DFT results

Q: What does DFT-PBEsol give for orthorhombic MgCoCuO3 in Pmn2_1, no. 31 (remark: doubtful)?
A: The formation energy is -1.3 eV/atom.

Task: estimate the DFT-HSE06 result for monoclinic ordered In0.5Ga0.5Bi in C2/m, no. 12 (remark: doubtful: it includes the strain energy of another functional's geometry).
Answer: formation energy 0.1 eV/atom

Q: What does rMS-RPBEl give for MgZrPtPd in F-43m (remark: doubtful: it includes the strain energy of another functional's geometry)?
A: The formation energy is -0.9 eV/atom.

Task: estimate the PET-OMat-S (machine-learned potential) result for monoclinic Li2BaSiSSe3 in Cm, no. 8.
Answer: formation energy -1.3 eV/atom

Q: What does DFT-HSE06 give for cubic PtGaGe in F-43m, no. 216 (remark: doubtful: it includes the strain energy of another functional's geometry)?
A: The formation energy is -0.6 eV/atom.

Q: What does MS0 give for tetragonal Zr2FePtSb2 in I-42d, no. 122 (remark: doubtful: it includes the strain energy of another functional's geometry)?
A: The formation energy is -0.9 eV/atom.

Task: estimate the r²SCAN+D3(BJ) result for rhombohedral LaH2Cl in R-3m, no. 166.
Answer: formation energy -1.5 eV/atom

Q: What does vdW-DF3-opt2 give for Ba3CaMg4P4H4 in I4mm (remark: doubtful: it includes the strain energy of another functional's geometry)?
A: The formation energy is -0.9 eV/atom.

Task: estimate the MACE-MPA-0 (machine-learned potential) result for an isolated sheet of ilmenite SnTiO3 (number of layers: 1) (remark: doubtful: it includes the strain energy of another functional's geometry).
Answer: formation energy -2.5 eV/atom

Task: estimate the LAK result for tetragonal Cs2MgSnTe4 in I-42m, no. 121 (remark: doubtful: it includes the strain energy of another functional's geometry).
Answer: formation energy -0.9 eV/atom

Task: estimate the r²SCAN+rVV10 result for tetragonal MnAuAg in I4mm, no. 107.
Answer: formation energy -0.2 eV/atom

Q: What does DFT-PBEsol give for orthorhombic YSc3Pd8Cu4 in Immm, no. 71?
A: The formation energy is -0.7 eV/atom.